Simulation summary

With HSE06 with spin-orbit coupling, we obtain for cubic Ga8BiSb7 (F-43m) a HSE06 energy gap without minus with spin-orbit interaction of 0.31 eV. With HSE06 with spin-orbit coupling, we obtain for orthorhombic ordered HgSe0.75S0.25 (Pmn21) a HSE06 energy gap without minus with spin-orbit interaction of 0.00 eV. Calculations on monoclinic Pd3Te4 (C2/m) with HSE06 with spin-orbit coupling yield a HSE06 energy gap without minus with spin-orbit interaction of 0.00 eV and a HSE06 band gap without SOC of 0.00 eV.